{"compound": "ordered Mg0.25Cd0.75Se0.25Te0.75(11-20) surface", "space_group": "P3m1, #156", "system": "4.5 Å thick layer", "method": "DFT-PBEsol", "ionization energy [eV]": 5.8}
{"compound": "Sb2SeTe2", "system": "Te_Se^{0} in a sheet, calculated in a cell of 20 atoms", "method": "DFT-r2SCAN", "remark": "doubtful", "ionization energy [eV]": 5.3}
{"compound": "FeMg2BaH8(10-10) surface", "space_group": "P-3m1, #164", "system": "7.8 Å thick layer", "method": "rMGGAC", "ionization energy [eV]": 4.2}
{"compound": "Bi2O2S", "space_group": "Pnnm", "system": "(001) surface, 7.6 Å film", "method": "DFT (LDA)", "ionization energy [eV]": 5.2}
{"compound": "Pd3K2Te4(001) surface", "space_group": "Fmmm, #69", "system": "13.5 Å thick layer", "method": "revTPSS", "ionization energy [eV]": 3.5}
{"compound": "BiF2Cl", "system": "slab model of the (001) surface, film thickness ~14 Å, plane indexed on the ordered lattice, H replacing the outermost F atoms", "method": "DFT-PBEsol", "ionization energy [eV]": 5.8}
{"compound": "Ti2GeO6(001) surface", "space_group": "P42/mnm, #136", "system": "8.8 Å thick layer", "method": "HISS", "ionization energy [eV]": 8.1}
{"compound": "LiNaTe(010) surface", "space_group": "Pnma, #62", "system": "4.6 Å thick layer", "method": "DFT-HSE06", "ionization energy [eV]": 4.8}
{"compound": "Ag2BaSiS2Te2(100) surface", "space_group": "C2, #5", "system": "17.8 Å thick layer", "method": "DFT-PBEsol", "remark": "doubtful: the cells may differ in a second way, such as a distortion that only some of them made, so their differences needn't come from the stated change", "ionization energy [eV]": 5.0}
{"compound": "ZrIn2Cl6(001) surface", "space_group": "C2/m, #12", "system": "17.2 Å thick layer", "method": "DFT-HSE06", "ionization energy [eV]": 7.2}
{"compound": "ZrO2", "system": "slab model of the (001) surface, around 8 Å in thickness", "method": "SCAN", "ionization energy [eV]": 7.5}
{"compound": "ordered In0.5Al0.5S(110) surface", "space_group": "C2/m, #12", "system": "5.1 Å thick layer", "method": "DFT (LDA)", "ionization energy [eV]": 5.5}
{"compound": "ordered In0.2Ga0.8As(100) surface", "space_group": "I-4m2, #119", "system": "8.1 Å thick layer", "method": "DFT-r2SCAN", "ionization energy [eV]": 5.1}
{"compound": "V3CaO8(110) surface", "space_group": "C2/m, #12", "system": "9.3 Å thick layer", "method": "DFT-r2SCAN", "ionization energy [eV]": 5.7}
{"compound": "Li3AlGa2O6", "space_group": "Cm", "system": "(010) surface, 4.6 Å film", "method": "DFT-HSE06", "ionization energy [eV]": 7.2}
{"compound": "ordered Sn0.5Ge0.25Si0.25(010) surface", "space_group": "P21/m, #11", "system": "H-passivated thin film, t = 6.4 Å", "method": "vdW-DF2", "ionization energy [eV]": 5.1}